Simulation summary

DFT-PBEsol run on LuN, thin film exposing the (001) face, roughly 10 angstroms thick (remark: doubtful) finished: work function = 2.94 eV
PBE+D3(BJ) run on α-V2O5 in Pmmn, neutral missing vanadium atom, cell size N_atoms = 28 finished: net spin moment of the cell = 3.003 μB
DFT-PBEsol run on Fe3Sn, (0001) film, about 8 Å thick finished: work function = 4.64 eV
DFT-PBE run on HfO2, neutral O vacancy in a sheet, 36-atom cell, Hf-rich finished: defect formation energy = 1.80 eV
DFT (LDA) run on AuCuO in Cmme, Zn substituting for Au, 1 in 8 finished: mean distance from the doped site to its 2 nearest neighbours = 1.901 Å
DFT-PBE run on AlTaO4 in C2/c, (010) surface, 15.0 Å film finished: ionization potential = 7.04 eV
DFT-PBE run on normal spinel In2MgO4 finished: volume = 13.5 Å³ per atom
optB86b-vdW run on WNbS4 in P-6m2 finished: density of states within about 0.4 eV of the Fermi level = 0.363 states/eV per atom
PBE+D3(BJ) run on LaOI in P4/nmm, nanosheet, 1-layer slab finished: ionization potential = 6.54 eV
PBE+D3(BJ) run on Cs2GeF6 in Fm-3m finished: highest zone-centre vibration of the computed cell = 540.3 cm⁻¹
optB88-vdW run on Mo2W2S3Se5 in P3m1 finished: calculated widest gap near the Fermi level = 0.525 eV, calculated gap between filled and empty levels = 0.525 eV
MACE-MPA-0 (machine-learned potential) run on LaOBiTe2(110) slab in P4/nmm, t_film = 8.5 Å finished: surface energy = 0.40 J/m²